| Compound | System | Functional | Remark | Result |
|---|---|---|---|---|
| low quartz (silica) | complex formed by Ge at the Si position and interstitial Li, charge 0, spin 1/2, about C1 symmetry, nucleus: O with 1 Si at 1.61 Å, 1 Li at 1.83 Å and 1 Ge at 2.01 Å, 2.01 Å from the atom with the most spin | r2SCAN on HSE06 geometries | this charge is never the stable one; in a test radical the isotropic part was over 25% off the all-electron value | ¹⁷O A_iso -161 MHz; electron–nuclear dipolar coupling constant T for ¹⁷O (A∥ = A_iso + 2T) -32.0 MHz |
| otherwise clean Si(001)-2×1, with its top layer of Ge | reaction AsH* → As* + H* (decomposition of an adsorbed fragment; the group's H moves to a surface Ge atom that is two bonds from its site) bridging the two atoms of one dimer (Ge and Ge), 2.36 nm² cell | transition-state theory on r2SCAN+rVV10 | this method missed its lab check on barriers; the path was followed in a higher electronic state | log10 of the first-order rate constant for barrier crossing in 1/s at 400 °C 6.1; log10 of the first-order rate constant for barrier crossing in 1/s at 600 °C 7.7; log10 of the first-order rate constant for barrier crossing in 1/s at 800 °C 8.8; log10 of the first-order rate constant for barrier crossing in 1/s at 1000 °C 9.5 |
| amorphous In-Ga-Zn oxide (In:Ga:Zn = 3:2:1) | Zn atom (bonded to 5 O at 1.89 to 2.48 Å), defect-free, quenched sample 8 | LAK on r2SCAN geometries | such values missed their lab check; a learned potential made the glass | electric quadrupole interaction constant C_Q(⁶⁷Zn) -33.6 MHz |
| Au(111) slab, initially bare, with Cl surface coverage of 1.1 atoms per square nanometre | 0.87 nm² cell | r2SCAN+rVV10 | - | number of broken back bonds per cell 0 |
| amorphous In-Ga oxide (In:Ga = 2:1) | O atom (bonded to 4 In at 2.11 to 2.37 Å), defect-free, quenched sample 8 | LAK on r2SCAN geometries | such values missed their lab check; a learned potential made the glass | C_Q(¹⁷O) 1.81 MHz |
| metal–insulator–metal stack of o-Hf0.5Zr0.5O2 and two W(001) contacts, enriched in oxygen by 6.0 atoms per nm² | interstitial H (3.1 Å into the electrode from the electrode's outer plane that the polarization points away from; nearest its centre are H at 0.0 Å, W at 1.8 Å and W at 1.8 Å) in a stack | PBEsol on r2SCAN geometries | atoms' shifts narrowly missed their lab check; one small model of the interface; the stack has a lower, rebuilt form | defect-induced initial-state W 4f binding-energy shift averaged over 2 atoms 3.5 Å from the defect center 0.02 eV; defect-induced initial-state W 4f binding-energy shift averaged over 2 atoms 3.6 Å from the defect center 0.01 eV; defect-induced W 4f core-level binding-energy shift without final-state effects, for an individual atom 3.7 Å from the defect centre 0.00 eV; defect-induced initial-state W 4f binding-energy shift averaged over 3 atoms 3.8 Å from the defect center 0.01 eV |
| H3PO4-assisted hydrolysis of the Si–Ge bond in the SiGe cluster model SiH(GeH3)(OH)-GeH3 in aqueous solution | 3 further explicit waters, etchant at 1 mol/L, direct path with no adduct | LC-ωPBE-D3(BJ)/SMD//B3LYP-D4 | this method missed its lab check; ωB97M-V's barriers for Ge and SiGe are far above those from measured etch rates | overall free-energy barrier ΔG‡ (25 °C, largest climb from the reactants or any earlier minimum) 109.7 kJ mol⁻¹; log10 of the per-bond transition state theory rate in s⁻¹ at 25 °C in 1 M etchant -6.4 |
| bare (001)-oriented monoclinic ZrO2 surface | ordered monolayer of the carboxylic acid C19H38O2 (R-COOH → RCOO* + H*, R = octadecyl, H* on a surface anion) | optB88-vdW on rev-vdW-DF2 geometries | not checked against measurements; the surface may rebuild to a lower form; a small difference, which magnifies errors; at one density or more, includes a rearrangement of the surface | incremental reaction energy per added molecule (2.48 → 3.73 nm⁻², negative if exothermic) -4.5 eV |